Crystal; Space group; Case; Functional; Remark; Result
a-In–Ga–Zn–O with cation ratio In:Ga:Zn = 3:1:2; -; "In atom (neighbours O at 2.10, 2.11, 2.12 and 2.19 Å; nearest metal In at 2.94 Å; 2.21 Å from the defect) at an O vacancy holding one H (charge 0; as H on metal; the missing O was bonded to 3 In and 1 Ga; nearest metals In at 2.0 Å, Ga at 2.1 Å, In at 2.2 Å, In at 2.3 Å and Zn at 3.2 Å)"; DFT (r2SCAN); "a learned potential made the glass; it may ionize in a larger cell; this form is never the stable one in HSE06"; "local s spin magnetization inside the PAW sphere 0.062 electrons; p-orbital spin population in the atom's PAW sphere 0.053 electrons; d spin density integrated over the atom's PAW sphere 0.013 electrons"
Al_Mo in Mo(100) (site depth 3.0 Å); -; -; RPBE on rescaled rev-vdW-DF2 geometries; the same calculation in rev-vdW-DF2 missed its lab check on pure metals; "substitutional energy of Al at the Mo site (μ_Al and μ_Mo from the pure solids) -0.67 eV; E_segr from a like site at 4.6 Å depth to this site (negative if exothermic) -0.54 eV"
SiF2(OSiH3)⁺ + F + 2e⁻ channel in electron ionization of gaseous SiF3(OSiH3); -; -; r2SCAN-D4//ωB97X-D3(BJ); not checked against measurements; minimum energy thermochemically required for the reaction at 0 K 14.90 eV
gas-phase reaction Ti(OMe)3(OiPr) → Ti(OMe)2(OiPr) + OMe; -; -; a collision-limit estimate on CCSD(T)//PBE0-D3(BJ); not checked against measurements; "log10 of the upper limit to the high-pressure-limit rate constant (s⁻¹) at 200 °C -24.0; log10 of the upper limit to the high-pressure-limit rate constant (s⁻¹) at 300 °C -16.3; log10 of the upper limit to the high-pressure-limit rate constant (s⁻¹) at 400 °C -10.9"
4H-SiC; P63mc; Ti on Si's site, 4H polytype, quasi-cubic (k) Si site, neutral, 1e20 defects/cm³, averaged over directions; PBEsol (partly with r2SCAN force constants) + T-matrix and Boltzmann transport; "the same calculation in r2SCAN missed its lab check; from a small supercell, whose images affect the defect strongly"; "phonon thermal conductivity at room temperature with the defect's mass mismatch but unchanged force constants 320 W/mK; phonon thermal conductivity at room temperature with defect-induced force-constant changes but no mass difference 274 W/mK"
gaseous Zr(OMe)2(SMe); -; name: (methanethiolato)dimethoxozirconium; ωB97M-V//ωB97X-D3(BJ); not checked against measurements; first adiabatic ionization energy 6.03 eV
amorphous Al2O3 surface bearing 7.2 OH groups per nm²; -; full inhibitor layer of (dimethylamino)dimethyl(octyl)silane (bound by SiMe2(nOct)(NMe2) + H* → SiC10H23* + C2H7N), lateral cell area 1.11 nm², 2.7 molecules per square nanometre; r2SCAN+rVV10; "one patch of a glass that a learned potential made; the slab has a lower form"; "maximum opening diameter after the weakest-bound molecule is lost 1.2 Å; fractional surface coverage by the molecules' van der Waals spheres 1; maximum gap diameter, d_max 0.2 Å; average adsorbate height above the surface (to the top atom of each molecule) 8.6 Å"
the reaction CHNH* → CH* + NH* on Ni/Si-terminated NiSi(111); -; -; harmonic transition-state theory on RPBE//rev-vdW-DF2; -; "log10 of the forward rate constant in s⁻¹ at 200 °C 2.8; log10 of the forward rate constant in s⁻¹ at 300 °C 4.7; log10 of the forward rate constant in s⁻¹ at 400 °C 6.0; base-10 logarithm of the per-site reverse rate constant in s⁻¹ at 300 °C and unit coverages -0.3"
isolated slab with 8 metal-atom layers built from bulk antipolar Pbca HfO2 in the (010) orientation; -; 10.0 x 5.2 x 5.0 Å reference cell for hkl, uncovered surfaces; r2SCAN+rVV10; not checked against measurements; "mean cation Bader charge QB in cation layer 1 from the surface, averaged over the upper and lower faces 2.57 e; mean cation Bader charge QB in cation layer 2 from the surface, averaged over the upper and lower faces 2.65 e; mean cation Bader charge QB in cation layer 3 from the surface, averaged over the upper and lower faces 2.66 e; mean cation Bader charge QB in cation layer 4 from the surface, averaged over the upper and lower faces 2.66 e"
CuAl2; I4/mcm; N-O pair (interstitial N and interstitial O), θ phase structure, 96-site supercell, 4.42 Å apart, sharing no host neighbours, N beside 4 Al, O beside 4 Al; RPBE on rescaled r2SCAN geometries; not checked against measurements; binding energy (positive for attraction) -0.047 eV
a-In–Ga–Zn–O with cation ratio In:Ga:Zn = 1:1:2; -; "O atom (bonded to 1 Ga and 2 Zn; 3.25 Å from the defect) at an O vacancy (charge 0; the missing O was bonded to 1 Ga and 2 Zn; nearest metals Ga at 1.5 Å, Zn at 1.6 Å, Zn at 2.0 Å, Zn at 3.5 Å and Zn at 3.6 Å)"; HSE06 on r2SCAN geometries; "such values missed their lab check; a learned potential made the glass; the sign means little, as η is near 1"; NQCC C_Q for ¹⁷O 4.72 MHz
stack of two antiparallel SnS2 monolayers slipping from the AbC AcB to the AbC BaC stacking sequence; -; biaxially strained by -4%, stacking written from the bottom layer up, anion sites capitalized; r2SCAN+rVV10; not checked against measurements; "Frenkel-Kontorova shear soliton energy 0.734 eV/nm; FK-model line energy of a tensile stacking boundary 1.231 eV/nm; domain wall (DW) width (tensile type, Frenkel-Kontorova estimate) 7.66 nm"
AlMe3 adsorbed on fluorinated bixbyite In2O3(111), with 3.4 bridging F per nm²; -; molecular adsorption, coverage 0.56 nm⁻²; RPA+rSE@PBEsol//r2SCAN+rVV10; "not checked against measurements; counts from the monomer, though the vapour can be largely dimers; at best metastable, as a reacted form is lower in r2SCAN+rVV10"; Ead (negative values indicate attraction to the surface) -1.85 eV
ZrN; Fm-3m; dissolved Ta, rich limits set by the pure elements or spontaneous vacancies, ignoring other compounds; optB86b-vdW on r2SCAN geometries; not checked against measurements; "activation energy for interstitial diffusion at equilibrium under Zr-rich conditions, referenced to the most stable site 10.42 eV; activation energy for interstitial diffusion at equilibrium under N-rich conditions, referenced to the most stable site 13.24 eV"
gas-phase reaction BCl2(hfac) → BCl2 + hfac; -; hfac: hexafluoroacetylacetonato; a collision-limit estimate on CCSD(T)//PBE0-D3(BJ); not checked against measurements; "log10 of the upper limit to the high-pressure-limit rate constant (s⁻¹) at 200 °C -37.3; log10 of the upper limit to the high-pressure-limit rate constant (s⁻¹) at 300 °C -27.0; log10 of the upper limit to the high-pressure-limit rate constant (s⁻¹) at 400 °C -19.9"
Al2Y; Fd-3m; randomly placed Al atoms on Y sites, 5.9 per 100 lattice sites, or 18% of the Y sites, atoms at rest, averaged over directions; r2SCAN + Kubo-Greenwood on PBEsol geometries; not checked against measurements; "ρ_res 88.7 μΩ·cm; residual resistivity per unit defect concentration 15 μΩ cm per % of sites"
gaseous W(OH)⁺; -; cation of: hydroxotungsten; ωB97M-V//ωB97X-D3(BJ); -; lowest-energy spin multiplicity 5
amorphous indium-zinc oxide (1:3 In:Zn); -; "Zn atom (bonded to 3 O and 1 H; to 4 O without the defect; 1.68 Å from the defect) at an O vacancy holding one H (charge +1; as H on metal; the missing O was bonded to 1 In and 3 Zn; nearest metals Zn at 1.9 Å, Zn at 1.9 Å, Zn at 2.5 Å, In at 2.7 Å and In at 3.3 Å)"; DFT (r2SCAN); "not checked against measurements; a learned potential made the glass; the structure isn't a minimum in HSE06; without the cell's charged background, about 0.2 eV higher per unit of positive charge; with the core hole its sign may differ"; "initial-state Zn 1s core-level binding energy shift relative to the Zn average in the defect-free film 0.55 eV; Zn 1s binding energy shift in the initial-state approximation, relative to the same atom without the defect 0.61 eV"
splitting of CHCHCHCC* into CHCHCH* and C2* on the RuAl(100) surface with aluminum as the outermost layer; -; -; rev-vdW-DF2; the barrier may be too low, as DFT didn't follow the whole path; "breaking C–C bond length in the transition state 2.31 Å; ν‡ (magnitude of the imaginary frequency, fixed slab) 237 cm⁻¹; q_ads(TS), net Bader charge -3.78 e; ZPE difference between transition state and initial state -0.08 eV"
cerium-doped tetragonal-phase ZrO2 (P42/nmc), doping level 37.5% of cation sites; -; zero external stress, random alloy modelled by one Zr20Ce12O64 SQS; r2SCAN+rVV10; -; "mean atomic charge of Ce from Bader analysis 2.41 e; mean atomic charge of Zr from Bader analysis 2.69 e; mean atomic charge of O from Bader analysis -1.29 e"
amorphous InGaZnO4 (cooled at 270 K/ps); -; "O atom (bonded to 4 Zn; 3.09 Å from the defect) at an O vacancy holding one H (charge +1; as H on metal; the missing O was bonded to 1 In and 2 Zn; nearest metals Zn at 1.8 Å, In at 2.2 Å, Zn at 2.3 Å, In at 2.8 Å and Ga at 3.1 Å)"; DFT (r2SCAN); "such values missed their lab check; a learned potential made the glass; includes a lasting rearrangement of the glass"; "NQCC C_Q for ¹⁷O 4.04 MHz; asymmetry parameter η of the electric field gradient tensor 0.46"
amorphous SiO2 with 4.1 Si-CH3 groups/nm²; -; "C atom (in C6H10; bonded to 2 C, and to C of the surface) of reacted 3-hexyne (turned into C7H13 (with CH3 from the slab, on Si)), coverage = 0.69/nm2"; PBEsol ΔSCF on r2SCAN+rVV10 geometries; "its lab check passed, but had no case like this; one small patch, and a learned potential made the glass; other products may be lower"; carbon 1s ionisation energy referred to the adsorbate-free surface's vacuum level after calibration against a single measured line 289.55 eV
one added water molecule (whole or as two hydroxyls) in amorphous In-Ga oxide (In:Ga = 1:1); -; -; HISS; "a learned potential made the glass; not checked against measurements, and a related check on crystals missed"; standard deviation over sites beside voids of the energy as two hydroxyls less that as the whole molecule 0.27 eV
Si-C bond breaking by aqueous N(CH3)4⁺ OH⁻ etchant in the Si(OH)3-CH3 cluster model of low-k carbon-doped oxide; -; associative reaction path, 1 M etchant as a preformed complex, 3 added explicit waters; B3LYP-D4/C-PCM; "this method missed its lab check; B3LYP-D4 and ωB97M-V disagree, so the saddle may be misplaced"; ΔG at 25 °C from the lower to the upper of the two points defining the ωB97M-V barrier 158.9 kJ/mol
gas-phase dissociative ionization e⁻ + Ru(dmae) → Ru⁺ + dmae + 2 e⁻; -; dmae: 2-dimethylaminoethoxo; PBE0-D3(BJ)//ωB97X-D3(BJ); "not checked against measurements; a ground state's spin is unsure; an atom's spin-orbit lowering may be too small"; minimum energy thermochemically required for the reaction at 0 K 10.24 eV
interstitial O at the Σ11 (113)[1-10] symmetric tilt grain boundary in fluorite CoSi2; -; 1.07 solute atoms/nm²; PBEsol + Landauer transport; "the same calculation in r2SCAN missed its lab check on pure metals' clean boundaries; may not be converged"; "change in specific resistance relative to the clean grain boundary 0.14 fΩ m²; Sharvin-corrected specific resistance 2.01 fΩ m²; ⟨R⟩, average electron reflection probability 62.0 %; Landauer–Büttiker conductance per unit area 0.3080 ×10¹⁵ S/m²"
YPd2Sn; Fm-3m, #225; -; RPBE + Boltzmann transport with electron-phonon scattering; "the same calculation in r2SCAN missed its lab check; the lattice has imaginary phonons at 295 K in one or more functionals"; "resistivity due to electron-phonon scattering at 295 K 85.3 μΩ·cm; EMFP at 295 K (ρλ product / phonon-limited resistivity) 1.66 nm"
surface reaction CCHCH2CHCCH2CH2CO_ads → CCHCH2CHCCHCH2CO_ads + H_ads on single-crystal Ir(111); -; -; optB88-vdW//rev-vdW-DF2; the same calculation in rev-vdW-DF2 missed its lab check; activation energy (Ea) relative to the adsorbed reactant state 1.07 eV
third intermediate in the aqueous cleavage of the Si-N bond of Si(NHSiH3)2F-NHSiH3 (a cluster model of silicon nitride) by water (helped by H3PO4); -; "3 further explicit waters, etchant at 1 mol/L, associative path; at this point: adduct"; ωB97M-V/SMD//B3LYP-D4; -; "Si-N WBO (bond to leaving group) 0.47; IAO atomic charge at the Si centre 1.82 e; intrinsic atomic orbital (IAO) charge of the departing nitrogen -0.94 e; Wiberg bond index of the newly formed Si–O bond 0.64"
reaction in which HOCl oxidizes the Si-Si bond of the silicon model cluster Si(SiH3)F2-SiH3 in water; -; reactants plus 3 explicit H2O, etchant conc. 1 M, multistep oxidative route; ωB97M-V/SMD//B3LYP-D4; this method missed its lab check; "G(reactant complex) − G(separated reactants) at 25 °C 19.6 kJ/mol; Gibbs free energy of the intermediate (adduct) relative to the separated reactants at 25 °C 33.5 kJ/mol; Gibbs energy of the second transition state relative to the separated reactants (Si-O forms, Si-Si breaks and O-Cl breaks, 25 °C) 63.3 kJ/mol; free energy of the product complex with respect to the isolated reactants at 25 °C -465.0 kJ/mol"
the reaction Rh(C2H4)2Cp(g) + 23/2 H2(g) → Rh(s) + 9 CH4(g); -; -; optB88-vdW//rev-vdW-DF2; this method missed its lab check, putting depositions too far uphill; "reaction energy (electronic) -10.36 eV; ΔG at 200 °C with each gas at 1 bar -7.05 eV; ΔG at 300 °C with each gas at 1 bar -6.72 eV; ΔG at 400 °C with each gas at 1 bar -6.34 eV"
Mn substitution at W paired with a neighbouring H adatom, free-standing 2D 2H-WSe2; -; -; rev-vdW-DF2; "the same atoms are lower as another defect; such values missed their lab check"; "acceptor ionization energy (0/-1) 1.18 eV; E_CBM - E(0/-1) 0.42 eV; (0/-1) charge transition level relative to the vacuum level -4.13 eV; E(-1/-2) - E_VBM 2.41 eV; E_CBM - E(-1/-2) -0.82 eV; (-1/-2) charge transition level relative to the vacuum level -2.90 eV"